Calculated properties

Q: What does r2SCAN+rVV10 give for the (11$\bar{2}$3) facet of PmAg$_3$Te$_3$ [R$\bar{3}$, #148]?
A: The specific surface energy is 0.39 J/m².